formula	case	method	remark	Maxwellian EII rate coefficient at kT_e = 2 eV [m³/s]	Maxwellian EII rate coefficient at kT_e = 3 eV [m³/s]	Maxwellian EII rate coefficient at kT_e = 5 eV [m³/s]	Maxwellian EII rate coefficient at kT_e = 10 eV [m³/s]
gaseous HOCO	name: hydroxyformyl radical	binary-encounter-Bethe (BEB) theory on G0W0 levels//ωB97X-D3(BJ)	not checked against measurements	5.2e-17	5.1e-16	4e-15	2.6e-14
gaseous W(CO)4(OH2)	name: aquatetracarbonyltungsten	binary-encounter-Bethe (BEB) theory on G0W0 levels//ωB97X-D3(BJ)	not checked against measurements	1.6e-15	8.1e-15	3.7e-14	1.6e-13
gaseous PdCl2(tmeda)	name: dichloro(tetramethylethylenediamine)palladium	binary-encounter-Bethe (BEB) theory on G0W0 levels//ωB97X-D3(BJ)	not checked against measurements	1.5e-15	1e-14	5.7e-14	2.7e-13
gaseous AlF2	name: aluminium difluoride	binary-encounter-Bethe (BEB) theory on G0W0 levels//ωB97X-D3(BJ)	not checked against measurements	9.2e-17	7.4e-16	5e-15	2.9e-14